When the reaction Al(CH3CH(CH2)CH3)3* → Al(CH3CH(CH2)CH3)2* + CH3CH(CH2)CH3* on Al/Ni-terminated NiAl(110) precovered with 1.8 acac per nm² (1.64 nm² cell, acac: acetylacetonate) is calculated with harmonic transition-state theory on r²SCAN+rVV10//rev-vdW-DF2 (remark: the same calculation in rev-vdW-DF2 missed its lab check on clean surfaces' barriers; may be too fast, as any rise to the separated fragments isn't counted), the log10 k_f(200 °C) in s⁻¹ is 10.4, the log10 k_f(300 °C) in s⁻¹ is 10.9, the log10 k_f(400 °C) in s⁻¹ is 11.2 and the common logarithm of the reaction probability per surface collision from the gas phase at 300 °C, layer blocking not included is 0.0.
When the reaction CH3CH2CH2C* → CH3CH2CHC* + H* on Ir(100) is calculated with harmonic transition-state theory on optB88-vdW//rev-vdW-DF2 (remark: the same calculation in rev-vdW-DF2 missed its lab check on barriers), the log10 k_f(200 °C) in s⁻¹ is 6.7, the log10 k_f(300 °C) in s⁻¹ is 7.9, the log10 k_f(400 °C) in s⁻¹ is 8.7 and the log10 of the reverse rate coefficient in s⁻¹ per surface site at 300 °C, for unit coverages of the reacting species is 6.6.
When SiH3N(CH3)2* dissociation into N(CH3)2* and SiH3* on Mo(111) is calculated with harmonic transition-state theory on RPBE//rev-vdW-DF2 (remark: it probably has a faster way to split; no saddle was found on the path), the log10 k_f(200 °C) in s⁻¹ is 7.6, the log10 k_f(300 °C) in s⁻¹ is 8.6, the log10 k_f(400 °C) in s⁻¹ is 9.3, the log10 of the reverse rate coefficient in s⁻¹ per surface site at 300 °C, for unit coverages of the reacting species is -2.5 and the log10 of the reactive sticking coefficient at 300 °C is -0.1.
When Si2H6* → SiH3SiH2* + H* on Ru/Si-terminated CsCl-type RuSi(110) with 7.2 Cl/nm² preadsorbed (cell cross-section 0.97 nm^2) is calculated with harmonic transition-state theory on r²SCAN+rVV10//rev-vdW-DF2 (remark: the same calculation in rev-vdW-DF2 missed its lab check on clean surfaces' barriers; the surface itself rearranges; the layer rearranges into a higher form than its reference, and a lower one may exist), the log10 k_f(200 °C) in s⁻¹ is 3.5, the log10 k_f(300 °C) in s⁻¹ is 5.2 and the log10 k_f(400 °C) in s⁻¹ is 6.3.
We ran harmonic transition-state theory on rev-vdW-DF2 on the reaction Ru(Me-amd)2(CO)2* → Ru(Me-amd)(CO)2* + Me-amd* on Ru(10-15) precovered with 5.9 CO per nm² (1.69 nm² cell, Me-amd: N,N'-dimethylacetamidinate) (remark: this method missed its lab check on clean surfaces' barriers; may be too fast, as any rise to the separated fragments isn't counted) and found that its log10 k_f(200 °C) in s⁻¹ is 10.2, its log10 k_f(300 °C) in s⁻¹ is 10.8 and its log10 k_f(400 °C) in s⁻¹ is 11.1.
We ran harmonic transition-state theory on rev-vdW-DF2 on the reaction CH3CH2OH* → CH2CH2OH* + H* on Rh(111) precovered with 1.9 (MeCp) per nm² (1.57 nm² cell) (remark: this method missed its lab check on clean surfaces' barriers) and found that its log10 k_f(200 °C) in s⁻¹ is 5.6, its log10 k_f(300 °C) in s⁻¹ is 6.7, its log10 k_f(400 °C) in s⁻¹ is 7.5 and its log10 of the reverse rate coefficient in s⁻¹ per surface site at 300 °C, for unit coverages of the reacting species is 7.1.
When the reaction Cu(dmap)* → Cu(CH3N(CH3)CH2C(CH3)O)* + H* on Al/Cu-terminated θ-CuAl2(101) (dmap: 1-dimethylamino-2-propoxide) is calculated with harmonic transition-state theory on rev-vdW-DF2 (remark: this method missed its lab check on barriers; the barrier may be too low, as DFT didn't follow the whole path), the log10 k_f(200 °C) in s⁻¹ is -2.7, the log10 k_f(300 °C) in s⁻¹ is 0.2, the log10 k_f(400 °C) in s⁻¹ is 2.3 and the log10 of the reverse rate coefficient in s⁻¹ per surface site at 300 °C, for unit coverages of the reacting species is 6.1.
We ran harmonic transition-state theory on r²SCAN+rVV10//rev-vdW-DF2 on the reaction Ti(C6H6)2* → Ti(cyclo[CCHCHCHCHCH])(C6H6)* + H* on Si-terminated C54-TiSi2(111) precovered with 7.7 CH3 per nm² (cell cross-section 1.82 nm^2) (remark: the same calculation in rev-vdW-DF2 missed its lab check on clean surfaces' barriers; the surface itself rearranges; the layer rearranges into a higher form than its reference, and a lower one may exist; the barrier may be too low, as DFT didn't follow the whole path; may be too fast, as any rise to the separated fragments isn't counted) and found that its log10 k_f(200 °C) in s⁻¹ is -12.9, its log10 k_f(300 °C) in s⁻¹ is -8.7, its log10 k_f(400 °C) in s⁻¹ is -5.8 and its common logarithm of the reaction probability per surface collision from the gas phase at 300 °C, layer blocking not included is -20.6.
When the reaction N2H4* + I* → NH2NH* + HI* on Hf/N-terminated HfN(100) is calculated with harmonic transition-state theory on RPBE//rev-vdW-DF2 (remark: freeing the products takes more than this barrier; a lower minimum lies just before the saddle; probably too high; no saddle, and the path may rise further; a reactant or product has no intact minimum), the log10 of the forward reaction rate per site in s⁻¹ at unit coverages and 200 °C is -2.8, the log10 of the forward reaction rate per site in s⁻¹ at unit coverages and 300 °C is 0.2 and the log10 of the forward reaction rate per site in s⁻¹ at unit coverages and 400 °C is 2.3.
We ran harmonic transition-state theory on RPBE//rev-vdW-DF2 on the reaction Zr(CH3)2Cp2* + H* → Zr(CH3)Cp2* + CH4* on Al-terminated D023-ZrAl3(110) (remark: the barrier may be far too high, as the path may not begin at the reactant's lowest pose) and found that its log10 of the forward reaction rate per site in s⁻¹ at unit coverages and 200 °C is 0.3, its log10 of the forward reaction rate per site in s⁻¹ at unit coverages and 300 °C is 2.4, its log10 of the forward reaction rate per site in s⁻¹ at unit coverages and 400 °C is 3.9 and its log10 of the reverse rate coefficient in s⁻¹ per surface site at 300 °C, for unit coverages of the reacting species is -6.3.
When the cleavage of SiHCl3* into SiCl3* and H* on the (111) face of Ni/Si-terminated NiSi predosed with 1.3 iPr-amd per square nanometre (1.54 nm² cell, iPr-amd: N,N'-diisopropylacetamidinate) is calculated with harmonic transition-state theory on r²SCAN+rVV10//rev-vdW-DF2 (remark: the same calculation in rev-vdW-DF2 missed its lab check on clean surfaces' barriers; the layer rearranges into a higher form than its reference, and a lower one may exist; may be too fast, as any rise to the separated fragments isn't counted), the log10 k_f(200 °C) in s⁻¹ is 7.2, the log10 k_f(300 °C) in s⁻¹ is 8.0, the log10 k_f(400 °C) in s⁻¹ is 8.6 and the common logarithm of the reaction probability per surface collision from the gas phase at 300 °C, layer blocking not included is -3.9.